Calculated properties

When the band of the O-H stretch of OH bonded to Hf and Si (one mode per cell) at the reacting site after the step O-Hf(OMe)3* + H2O → O-Hf(OH)(OMe)2* + MeOH (earlier: Hf(OMe)4 monomer binds at O-H and loses OMe as MeOH) on OH-terminated α-cristobalite SiO2(101) with 4.9 single Si-OH groups per nm² (lateral cell size 1.6 nm²) is calculated with PBEsol (remark: the product may have lower forms), the mean length of the stretching bonds is 0.983 Å.